With r²SCAN, we obtain for ErPdSb in F-43m, #216 (remark: 4f moments left out) a total magnetic moment per atom of 0.0 μ_B/atom. Calculations on BiNiO(AsO4) in P-1 with r2SCAN+U yield a maximum local magnetic moment of 1.71 Bohr magnetons, a saturation magnetization of 0.00 T and an energy of the lowest non-ferromagnetic order relative to the ferromagnetic state of -4 meV per magnetic atom.